{"compound": "Rh2CuZn6", "space_group": "C2/m", "method": "r²SCAN", "real part of the dielectric function at 633 nm": -5.2, "absorptive part ε2 of the complex permittivity for 633 nm light": 17}